Calculated properties

Within r2SCAN+rVV10 with HSE06 band edges, palladium(100)/1L molybdenum ditelluride (remark: this method failed a lab check: a barrier's change between two contacts, against spectra) is found to have an electron Schottky barrier of 0.839 eV and a hole Schottky barrier of 0.536 eV.
a cubic TiRu(111)/orthorhombic bismuth trifluoride (100) junction was studied in r2SCAN+rVV10, where its d_min (film–substrate) equals 1.99 Å and its interface dipole (ID) equals -1.56 eV.
a monoclinic hafnium triselenide (101)/cubic aluminum arsenide (110) junction, lattice match 2 was studied in r2SCAN+rVV10, where its ideal work of separation (W_sep) equals 0.446 J/m^2, its d_min (film–substrate) equals 2.46 Å and its interface dipole (ID) equals 0.452 eV.
a scandium oxybromide/platinum dioxide van der Waals heterostructure was studied in HSE06 with r2SCAN's spin-orbit shift, where its computed Eg(PtO2) equals 3.43 eV and its computed Eg(ScOBr) equals 4.83 eV.
B2 YRh (Pm-3m, No. 221) (partner: sapphire(0001), face: (1 1 1)) was studied in DFT-r2SCAN, where its r2SCAN work of adhesion Wad to α-Al₂O₃(0001) equals 3.00 J/m^2 and its wetting ratio Wa/Wc on α-Al₂O₃(0001) from the r2SCAN meta-GGA equals 0.95.
C2/m NbAs2(001) on R-3m Ba3P2O8(0001) was studied in r2SCAN+rVV10 (remark: this method failed a lab check: work of separation), where its ideal work of separation (W_sep) equals 0.783 J/m^2.
Within r2SCAN+rVV10, a tetragonal Mo3B2(201)/orthorhombic thorium diselenide (101) junction (remark: this method failed a lab check: work of separation) is found to have an ideal work of separation (W_sep) of 1.69 J/m^2.
Within r2SCAN+rVV10 with HSE06 band edges, orthorhombic strontium pyrotantalate (010)/monoclinic Gd3BiO3(100) (remark: 4f levels left out) is found to have a valence-band edge of Sr2Ta2O7 above that of Gd3BiO3 of -4.81 eV and a conduction-band edge of Sr2Ta2O7 above that of Gd3BiO3 of -1.07 eV.